[PET-OMAD-S (machine-learned potential)] TiMn2 Laves phase, +1.5% uniaxial strain along [1-100]: elastic strain energy = 1.230 meV atom⁻¹, σ_uniaxial (tensile > 0) = 2.144 GPa
[PBE] cubic perovskite SrTiO3, -0.5% biaxial strain in the (001) plane: elastic strain energy = 0.780 meV atom⁻¹, average in-plane stress (tensile positive) = -1.791 GPa
[LDA] scheelite-type ThGeO4, +1.5% biaxial strain in the (001) plane: elastic strain energy = 5.260 meV atom⁻¹, average in-plane stress (tensile positive) = 4.641 GPa
[PBEsol] MgZnO2 (P3m1), +3% biaxial strain in the (11-20) plane: elastic strain energy = 12.08 meV atom⁻¹, average in-plane stress (tensile positive) = 5.708 GPa
[r²SCAN+rVV10] Cu2 La1 Sb4 Y1 (P4mm, No. 99), +2.4% biaxial strain in the (110) plane (remark: doubtful): elastic strain energy = 12.54 meV atom⁻¹
[PET-OMat-S (machine-learned potential)] MgB2ZrO6 (R-3), -0.75% biaxial strain in the (0001) plane: elastic strain energy = 1.241 meV atom⁻¹, average in-plane stress (tensile positive) = -2.590 GPa
[PBE+D3(BJ)] wurtzite AlN, +2.4% uniaxial strain along [0001], other dimensions held: elastic strain energy = 6.699 meV atom⁻¹, σ_uniaxial (tensile > 0) = 8.501 GPa
[MACE-MPA-0 (machine-learned potential)] Sr2FeNbO6 (P4/mmm), +1.5% biaxial strain in the (110) plane: elastic strain energy = 4.714 meV atom⁻¹, average in-plane stress (tensile positive) = 3.744 GPa